First-principles data

decomposition of adsorbed SiBr₂Cl to adsorbed SiBrCl and adsorbed Br on silicon-terminated TiSi(210) (indexed with b < c < a) | rev-vdW-DF2 (remark: not checked against measurements) | reaction energy (each species adsorbed separately): -0.15 eV
antipolar orthorhombic (Pbca) ZrO2 with Mg on 3.12% of the cation sites and compensating vacancies on 1.56% of the O sites, clamped to the polar phase's (111) plane at -1% biaxial strain, in its own lowest orientation, one quasi-random Zr31MgO63 cell | r2SCAN+rVV10 (remark: not checked against measurements) | shortest edge of the pseudocubic cell: 5.024 Å | middle edge of the pseudocubic cell: 5.077 Å | longest edge of the pseudocubic cell: 5.241 Å
zinc-blende Si₀.₅Ge₀.₅, B-H pair (B_Ge–Hᵢ), an ordered alloy, charge 0, C3v symmetry, local vibrational mode: the 6th highest of 6, in a phonon gap | r²SCAN | share of the mode's kinetic energy (on a Si 1.63 Å from the defect's H): 0.42 | share of the mode's kinetic energy (on the defect's B): 0.10 | share of the mode's kinetic energy (on a nearby Ge, the highest in share of 3 such): 0.08 | share of the mode's kinetic energy (on a nearby Ge, the 2nd highest in share of 3 such): 0.08 | share of the mode's kinetic energy (on a nearby Ge, the 3rd highest in share of 3 such): 0.08 | share of the mode's kinetic energy (on a Si 2.08 Å from the defect's B): 0.02
a-SiO₂ (4.1 OH/nm²), tricarbonyl(trimethylenemethane)ruthenium adsorbed on a full inhibitor layer of butanoic acid (bound by nPrCOOH + OH* → C4H7O2* + H2O; 3.4 per nm²), 1.45 nm² of surface per supercell | transition-state theory on rev-vdW-DF2//r2SCAN+rVV10 (remark: not checked against measurements; one patch of a glass that a learned potential made; the slab has a lower form; with estimated vibrations) | Arrhenius activation energy of molecular desorption (250 °C): 0.52 eV | log10 of the rate constant of molecular desorption in s⁻¹ (150 °C): 11.3 | log10 of the rate constant of molecular desorption in s⁻¹ (250 °C): 12.5
the reaction Zn(C2H5)Cl* → ZnCl* + C2H5* on Mo(110) | RPBE//rev-vdW-DF2 (remark: only an estimate, as no saddle converged; a reactant or product has no intact minimum) | energy of the transition state relative to the gas-phase reactant: 0.33 eV
Ba-doped monoclinic HfO₂ (P21/c) with Ba on 9.38% of cation sites and charge-compensating vacancies on 4.69% of O sites, 0 GPa, Hf₂₉Ba₃O₆₁ quasirandom supercell, single configuration | r2SCAN+rVV10 (remark: not checked against measurements) | Hill bulk modulus: 158 GPa | Hill shear modulus: 82 GPa
Rh substituting for Al at the Σ3 (111)[1-10] symmetric tilt grain boundary in CsCl-type RhAl, one antisite atom per 0.61 nm² | GGA-PBEsol (remark: not checked against measurements; the fracture surfaces are metastable) | Rice-Wang change in the work of separation per antisite atom (negative if embrittling) (antisite atom at its most stable site on either fracture surface): -0.55 eV
Ta on W's site in free-standing monolayer 2H-WS2 | HSE06 (remark: depends on the cell's size; such values missed their lab check) | transition level above valence band (+1/0): -0.25 eV | transition level below conduction band (+1/0): 2.61 eV | transition level relative to the vacuum level (+1/0): -6.36 eV
isolated system of one neutral beryllium atom and one neutral krypton atom, lowest state found, impact parameter b = 0, vs. Ecm | scalar-relativistic LDA (remark: not checked against measurements) | distance of closest approach (at 1000 eV): 0.3331 Å | distance of closest approach (at 3000 eV): 0.1956 Å
β-Si3N4 (P63/m), Mg on Si's site, charge 0, spin 1, about Cs symmetry, nucleus: Mg with 4 N at 1.91 to 2.02 Å, part of the defect, 1.98 Å from the atom with the most spin | PBEsol on HSE06 geometries (remark: the sign means little, as η is near 1) | quadrupole coupling eQVzz/h of ²⁵Mg: -8.63 MHz
e + SnH₂(pyridine) → SnH₂⁻ + pyridine (dissociative attachment, gas phase), py: pyridine | ωB97M-V//ωB97X-D3(BJ) (remark: not checked against measurements) | thermochemical threshold energy at 0 K: -0.23 eV
NTi (Fm3̄m, cubic), strained along the (110) plane normal, no lateral cell relaxation | r²SCAN (remark: run without spin, though a magnetic state lies lower at the highest stress) | volume change (at 1.2% tensile strain): 1.2 % | volume change (at 3% tensile strain): 3.0 % | volume change (at 6% tensile strain): 6.0 %
amorphous indium zinc oxide (1:5 In:Zn) with one O replaced by N, EF = EC, relative to ½N₂ and ½O₂, O site with Zn neighbors at 1.94, 1.96, 1.96 and 2.03 Å in the pristine host | HISS (remark: a learned potential made the glass; not checked against measurements, and a related check on crystals missed; a single hole may be bound too weakly; one site in one model) | formation energy (charge 0): 5.15 eV
AlHCl2 adsorbed on Al/Ir-terminated IrAl(110) | RPBE//rev-vdW-DF2 (remark: the same calculation in rev-vdW-DF2 missed its lab check; a bond is so stretched that an adsorbate may be little more than its pieces) | adsorption energy (negative if bound): -2.32 eV | formation energy (against Al(s), HCl(g) and H2(g)): -3.94 eV
the gas-phase dissociative ionization e⁻ + GeHMe2Cl → GeMe2Cl + H⁺ + 2 e⁻ | ωB97M-V//ωB97X-D3(BJ) (remark: not checked against measurements) | thermochemical threshold energy at 0 K: 16.96 eV
GaN:Ge (P6₃mc) with [Ge] = 6.1×10²⁰ cm⁻³ (1.39% of N sites), periodic neutral impurities, r2SCAN lattice of the undoped host, spin-orbit coupling neglected | r²SCAN (remark: not checked against measurements) | shift of the valence band edge on doping (aligned at the host's cores): -0.061 eV | spectral weight kept by the valence band edge: 76 % | share of the valence band edge on Ge: 0.7 % | spin splitting of the valence band edge (minority minus majority): 0.011 eV | shift of the conduction band edge on doping (aligned at the host's cores): 0.054 eV | spectral weight kept by the conduction band edge: 96 %